{"formula": "SnRhCa", "sg": "P6̄2m, #189", "xc": "DFT (r2SCAN)", "mean net atomic charge of Ca from Bader analysis [e]": 1.35, "mean net atomic charge of Rh from Bader analysis [e]": -1.28, "mean net atomic charge of Sn from Bader analysis [e]": -0.07}
{"formula": "BaPdS₂O₈", "sg": "C2/m, #12", "xc": "DFT (r2SCAN)", "mean net atomic charge of Ba from Bader analysis [e]": 1.74, "mean net atomic charge of Pd from Bader analysis [e]": 1.06, "mean net atomic charge of S from Bader analysis [e]": 4.05, "mean net atomic charge of O from Bader analysis [e]": -1.36}
{"formula": "CsUP₂O₈", "sg": "C2/m, #12", "xc": "r2SCAN+U", "mean net atomic charge of Cs from Bader analysis [e]": 0.93, "mean net atomic charge of U from Bader analysis [e]": 3.04, "mean net atomic charge of P from Bader analysis [e]": 3.87, "mean net atomic charge of O from Bader analysis [e]": -1.46}
{"formula": "RbCaBiBr6", "sg": "P312", "xc": "r2SCAN+rVV10", "mean net atomic charge of Rb from Bader analysis [e]": 0.86, "mean net atomic charge of Ca from Bader analysis [e]": 1.56, "mean net atomic charge of Bi from Bader analysis [e]": 1.55, "mean net atomic charge of Br from Bader analysis [e]": -0.66}
{"formula": "Zr₃Pb₂S₈", "sg": "C2/m, #12", "xc": "r2SCAN+rVV10", "mean net atomic charge of Pb from Bader analysis [e]": 1.19, "mean net atomic charge of Zr from Bader analysis [e]": 2.20, "mean net atomic charge of S from Bader analysis [e]": -1.12}
{"formula": "In₅PtY₃", "sg": "P6̄2m, #189", "xc": "DFT (r2SCAN)", "mean net atomic charge of Y from Bader analysis [e]": 1.61, "mean net atomic charge of Pt from Bader analysis [e]": -1.73, "mean net atomic charge of In from Bader analysis [e]": -0.62}
{"formula": "Cs₃SbAt", "sg": "C2/m, #12", "xc": "r2SCAN+rVV10", "mean net atomic charge of Cs from Bader analysis [e]": 0.70, "mean net atomic charge of Sb from Bader analysis [e]": -1.30, "mean net atomic charge of At from Bader analysis [e]": -0.81}
{"formula": "Ti3Mn5P4", "sg": "Pm", "xc": "DFT (r2SCAN)", "mean net atomic charge of Ti from Bader analysis [e]": 1.39, "mean net atomic charge of Mn from Bader analysis [e]": 0.40, "mean net atomic charge of P from Bader analysis [e]": -1.54}